Interstitial O in In₂Ba₂O₅ (space group #46) was studied in r2SCAN, against HSE06's band edges, where its distance of the deepest charge transition level from the closer band edge equals 0.96 eV.
Within r2SCAN+rVV10, against HSE06's band edges, Ge replacing As in PbAgTlAs₂S₅ (space group #2) is found to have a distance of the deepest charge transition level from the closer band edge of 0.91 eV, a depth of the donor charge transition level from the CBM of 1.21 eV and a dopant acceptor ionization energy EA − EV of 0.91 eV.